Calculated properties

Task: estimate the SCAN result for F substituting for O in CaCl2-type GeO2 (space group Pnnm) (under -1% of biaxial strain in the (100) plane, 1 in 16) (remark: doubtful: it includes the strain energy of another functional's geometry).
Answer: energy of substitution 1.50 eV

Measurements on bulk AlN (wurtzite, P63mc) find a band gap of 6.2 eV (300 K, direct).
Q: What does HSE03 give for the w-aluminum nitride(11-20) surface (9.4 Å thick)?
A: The calculated Eg (direct) is 3.948 eV.

Task: estimate the PBEsol result for the (101) surface of CoNiSi4 (space group P4/mmm) (6.2 Å film).
Answer: work function φ 5.06 eV

Q: What does PBEsol give for a Fe substitutional on Cu in Al4CuW (space group Cmme, orthorhombic) (1 out of 6)?
A: The energy of substitution is -0.63 eV.